DFT results

crystal & space group & functional & remark & maximum zone-center phonon frequency (no LO-TO splitting) [1/cm] \\
\hline
ZrW2C & P63/mmc & PBEsol & without LO-TO splitting & 672 \\